DFT results

With PBE, we obtain for orthorhombic W2TeMoO12 (Pmmm, orthorhombic) (remark: doubtful: it includes the strain energy of another functional's geometry) an excess enthalpy over a mechanical mixture of P4/mmm W3MoO12 and P4/mmm Te3MoO12 of -19.53 meV per atom.